Calculated properties

At the PET-OMAD-S+D3(BJ) (machine-learned potential) level, trigonal Tl2Al2SSe3 (P3m1, trigonal) shows a cell volume per atom of 24.7 A^3/atom.